{"compound": "KMnS₂", "space_group": "C2/c, #15", "method": "DFT (r2SCAN)", "net magnetization [μ_B/atom]": 0.0}
{"compound": "LiEr₃Ir₂", "space_group": "P3̄m1, #164", "method": "DFT (r2SCAN)", "remark": "4f moments left out", "net magnetization [μ_B/atom]": 0.0}
{"compound": "AgBi₈Sc₇(BO₃)₁₆", "space_group": "P1̄, #2", "method": "r2SCANh", "net magnetization [μ_B/atom]": 0.0}
{"compound": "PdMo13S26", "space_group": "P-1", "method": "HSE06+D3", "net magnetization [μ_B/atom]": 0.0}
{"compound": "NiV₂O₆", "space_group": "P2/m, #10", "method": "r2SCAN+U", "remark": "the magnetic order is undecided", "net magnetization [μ_B/atom]": 0.2}
{"compound": "MgZn4S5", "space_group": "Pmn21", "method": "DFT (r2SCAN)", "net magnetization [μ_B/atom]": 0.0}
{"compound": "Ti₆O₇", "space_group": "P3₁21, #152", "method": "DFT (r2SCAN)", "net magnetization [μ_B/atom]": 0.0}
{"compound": "Ti₄Ge₂N₃", "space_group": "P6₃/mmc, #194", "method": "DFT (r2SCAN)", "net magnetization [μ_B/atom]": 0.0}